DFT results

Compound & Symmetry & Theory & Result \\
\hline
HfSn$_{2}$PtS$_{8}$ & C2/m, No. 12 & BEEF-vdW & elastic Debye temperature 258.4 K \\
LiYTe2 & R3m & LDA & volume 34.3 Å³/atom \\